First-principles data

4H-carborundum (space group P63mc, hexagonal), Fe replacing Si (FeSi), Si(h) site, total magnetization 4 μ_B (q = 0) and 5 μ_B (q = -1) | DFT-HSE06 (remark: such barriers missed their lab check, and real ones can be far lower) | Marcus-theory energy barrier to hole capture, initial charge -1 0.31 eV
initially bare α-Al2O3(1-102), after adsorbing 1.6 HF per nm², 1.22 nm² cell | r²SCAN+rVV10 (remark: from a provisional projection) | mean ICOHP per F-Al bond, added F with 1 Al neighbors -6.95 eV | ICOBI-derived mean bond order of F–Al bonds formed by added F having 1 Al in the first coordination shell 0.52
hydroxylated β-Ga2O3(010), with 5.8 terminal OH and 5.8 bridging OH per nm², etch step *Ga + *OH + HF(g) + HF(g) → *Ga-F + HF(g) + H2O(g) (HF turning OH into H2O, with a second HF as the proton's relay), 1.37 nm² cell | RPBE//r²SCAN+rVV10 (remark: not checked against measurements; a better way to the gas may need less) | ΔE_des for removal of both gas-phase products 1.11 eV
interstitial O near the a-ZrO2/a-Al2O3 interface, depth 5.3 Å in amorphous ZrO2 measured from interface 1, bonds to 1 O and 2 Zr in the +2 charge state and to 3 Zr in the -2 state | DFT-HSE06 (remark: one site in one model; the defect moves or rebonds away from this site; this method missed its lab check) | disproportionation energy U_eff for 2 D^q → D^(q+1) + D^(q−1), q = +1 0.85 eV
gas-phase dissociative ionization e⁻ + PtMe2(PMe3) → PtMe(PMe3) + CH3⁺ + 2 e⁻ | r²SCAN-D4//ωB97X-D3(BJ) (remark: not checked against measurements) | Eth (thermochemical, 0 K) 12.63 eV
rutile germanium(IV) oxide (space group P42/mnm, tetragonal), Al–vacancy complex (AlGe–VO), charge 0, spin 1/2, about C2v symmetry, nucleus: O with 3 Ge at 1.88 to 1.90 Å, 1.9 Å from the atom with the most spin, mean of 4 alike | DFT-HSE06 (remark: this charge is never the stable one) | net p-electron spin within the atom's projector augmented-wave sphere 0.023 electrons
gallium mononitride (GaN), Al–N complex (Al_Ga–N_i), charge 0, C1 symmetry, local vibrational mode: the 3rd highest of 6, in a phonon gap | DFT-r2SCAN | mode kinetic energy fraction on N at 1.37 Å from the defect's N 0.29 | fraction of the mode's kinetic energy localized on the defect's Al atom 0.25 | fraction of the mode's kinetic energy localized on the defect's N atom 0.18 | squared amplitude of the normalized mass-weighted eigenvector on a Ga atom 1.86 Å from the defect N 0.10 | kinetic energy fraction of the mode localized on a Ga atom near the defect 0.02 | modal KE fraction (N neighbour, 1.90 Å from defect Al) 0.02
monoclinic GaAl7N8 (space group Cm, monoclinic), Ag replacing Al (AgAl), alloy with ordered site occupancy, 2a crystallographic site with 4 adjacent nitrogen atoms, 1.90 Å away on average | DFT-HSE06 | highest stable defect charge state 1 e | lowest stable charge state -2 e
a shorted capacitor of wurtzite Al0.67Sc0.33N (0001) between Pt(111) electrodes, 8 cation planes thick, ordered alloy with zigzag chains of the rarer cation, fcc Pt strained to fit the film, abrupt single-domain model, with Sc in place of all the outermost cations at its top interface, at the bottom electrode | RPBE on r²SCAN+rVV10 geometries (remark: the same calculation in r2SCAN+rVV10 missed its lab check; includes any change in the interface's bonding) | ΔφBn on switching P from pointing toward the electrode to pointing away from it -0.13 eV
hexagonal niobium disilicide (NbSi2) (space group P6222, hexagonal), vacancy-assisted Hf migration, occupying the Nb lattice site, associated with a missing Nb atom | PBEsol on r²SCAN geometries (remark: not checked against measurements) | impurity–vacancy binding energy (positive if attractive) 0.12 eV
Cp2MoH2_ads → CpMoH2_ads + Cp_ads on Mo(110) precovered with 11.4 nm⁻² of O, lateral cell area: 1.75 nm² | harmonic transition-state theory on optB88-vdW//rev-vdW-DF2 (remark: the same calculation in rev-vdW-DF2 missed its lab check on clean surfaces' barriers; an adsorbate's ring lies on the surface, and has nearly left its metal; the layer has a lower arrangement that the search missed; the barrier may be far too high, as the path may not begin at the reactant's lowest pose; the saddle has no imaginary mode on a rigid slab; the layer rearranges into a higher form than its reference, and a lower one may exist; may be too fast, as any rise to the separated fragments isn't counted) | log10 kf(200 °C) in s⁻¹ 3.7 | log10 kf(300 °C) in s⁻¹ 5.2 | log10 kf(400 °C) in s⁻¹ 6.3
gaseous InMe(OMe), name: methoxo(methyl)indium | G0W0@ωB97X-D3(BJ)//ωB97X-D3(BJ) (remark: not checked against measurements) | binding energy of occupied level 1, counted from the highest, with levels of like energy grouped 7.7 eV | binding energy of occupied level 2, counted from the highest, with levels of like energy grouped 9.5 eV | binding energy of occupied level 3, counted from the highest, with levels of like energy grouped 9.6 eV | binding energy of occupied level 4, counted from the highest, with levels of like energy grouped 10.1 eV | binding energy of occupied level 5, counted from the highest, with levels of like energy grouped 11.0 eV | binding energy of occupied level 6, counted from the highest, with levels of like energy grouped 11.8 eV